DFT results

Q: What does DD-RSH-CAM give for substitutional palladium on the zinc site in SnZn2O4 (P4_122, No. 91) (at the 4a Wyckoff position with 6 O nearest neighbours, average distance 2.13 Å)?
A: The shortest Pd–O separation, defect charge +2 is 1.97 Å, the magnitude of the Pd displacement from its lattice site for defect charge +2 is 0.12 Å, the shortest Pd–O separation, defect charge +1 is 2.01 Å, the magnitude of the Pd displacement from its lattice site for defect charge +1 is 0.11 Å, the shortest Pd–O separation, defect charge 0 is 2.04 Å and the magnitude of the Pd displacement from its lattice site for defect charge 0 is 0.11 Å.

Q: What does r2SCAN meta-GGA give for substitutional palladium on the zirconium site in ZrHfO4 (P-1, No. 2) (ordered alloy)?
A: The shortest Pd–O separation, defect charge -2 is 1.97 Å, the magnitude of the Pd displacement from its lattice site for defect charge -2 is 0.79 Å, the shortest Pd–O separation, defect charge -3 is 2.07 Å, the magnitude of the Pd displacement from its lattice site for defect charge -3 is 0.80 Å, the shortest Pd–O separation, defect charge -4 is 1.97 Å and the magnitude of the Pd displacement from its lattice site for defect charge -4 is 1.26 Å.

Q: What does HSE06 hybrid DFT give for Pd on Ti's site in anatase TiO2 (I41/amd) (remark: this charge state isn't settled)?
A: The shortest Pd–O separation, defect charge +1 is 1.92 Å, the magnitude of the Pd displacement from its lattice site for defect charge +1 is 0.06 Å, the shortest Pd–O separation, defect charge 0 is 1.97 Å, the magnitude of the Pd displacement from its lattice site for defect charge 0 is 0.00 Å, the shortest Pd–O separation, defect charge -1 is 1.98 Å and the magnitude of the Pd displacement from its lattice site for defect charge -1 is 0.00 Å.

Q: What does HSE06 hybrid DFT give for substitutional palladium on the magnesium site in Al2MgO4 spinel (Fd-3m, No. 227)?
A: The shortest Pd–O separation, defect charge -1 is 2.03 Å, the magnitude of the Pd displacement from its lattice site for defect charge -1 is 0.28 Å, the shortest Pd–O separation, defect charge -2 is 1.92 Å and the magnitude of the Pd displacement from its lattice site for defect charge -2 is 0.78 Å.